DFT results

Crystal, Space group, Method, Remark, Result, experiment
lanthanum gold indium oxide LaAu₂InO₄, "P1̄, triclinic", DFT (r2SCAN), -, E_f -1.75 eV/atom, -
LaSnTaO6, P4/mmm, r²SCAN+rVV10, -, magnetic moment per atom 0.00 μ_B/atom, -
SbO₂, "P1̄, triclinic", DFT (r2SCAN), -, bulk modulus K 61 GPa, SbO2 (β): bulk modulus 105 GPa
iron gallium oxide Fe₂₁Ga₇O₄₀, "P1, triclinic", r²SCAN+U, -, formation energy with respect to competing phases 29 meV/atom, -
BaOsO3, P63/mmc, DFT-PBEsol, -, V/N 13.4 Å^3/atom, -
silver iridium tungsten oxide Ag₂IrWO₆, "P2/m, monoclinic", DFT (r2SCAN), the magnetic order is undecided, maximum on-site magnetic moment 0.19 Bohr magnetons; saturation magnetic polarisation Js 0.02 T; absolute spin polarisation at the Fermi level 33 %; energy advantage of parallel spin alignment over the best alternative arrangement -2 meV per magnetic atom, -
chromium germanide Cr₇Ge, "C2/m, monoclinic", DFT (r2SCAN), -, ρ_calc 6.67 g/cm³; formation energy with respect to competing phases 66 meV/atom; atomisation energy per atom 3.47 eV/atom; N(EF) 0.08 per eV per atom, -
magnesium tantalum nitride Mg₂TaN₃, "C2/m, monoclinic", B3LYP, -, magnetic moment per atom 0.00 μ_B/atom, -
Bi2GeS5, C2/m, r²SCAN+rVV10, -, ρ_calc 5.54 g/cm³; atomisation energy per atom 3.38 eV/atom, -
Cu2Sc2O5, P21/m, r²SCAN+U, -, shear modulus G 59 GPa; Young's modulus E 156 GPa, -
ordered K₀.₅Li₀.₅NbO₂, "P3̄m1, trigonal", r²SCAN+rVV10, -, magnetic moment per atom 0.00 μ_B/atom, -
ordered Zr₂Ta₀.₅Nb₀.₅N₃, "Pm, monoclinic", DFT (r2SCAN), -, V/N 11.6 Å^3/atom, -